| formula | case | theory | remark | Mo 3d5/2 binding energy (referenced to the Fermi level, calibrated to one measured line) [eV] | Mo 3d5/2 core-level shift with respect to the substrate line [eV] | initial-state component of the Mo 3d5/2 binding energy shift with respect to the substrate line [eV] | Mo 3d5/2 core-level shift from the substrate line (final-state part only) [eV] |
|---|---|---|---|---|---|---|---|
| bare Mo(110) | surface Mo atom (bonded to 10 Mo, and to O of the adsorbate; 0.1 Å above the adsorbate-free surface's top heavy atom; one of 2 alike) beside the adsorbed product of the step MoO2Cl* → MoO2* + Cl* (earlier: MoO2Cl2 dissociates at its bond to Cl), coverage 0.89 per nm² | r²SCAN ΔSCF on r²SCAN+rVV10 geometries | its lab check passed, but had no case like this; the product may have lower forms | 227.94 | 0.04 | 0.20 | -0.16 |